First-principles data

We ran DFT-r2SCAN on Ba4ZrSnO8 (Cmmm) (remark: doubtful: the cell and its end members may not have kept one structure) and found that its energy of mixing from Ba2ZrO4 and Ba2SnO4 in the I4/mmm structure is -7.645 meV/atom.